First-principles data

Within r2SCAN, tetragonal Pd1 Pt1 Sr4 [I4₁/amd] is found to have an average volume per atom of 33.8 Å³ per atom.
Within r2SCAN+U, orthorhombic Ba1 Co1 Er2 O5 [Immm] is found to have an incompressibility of 149 GPa.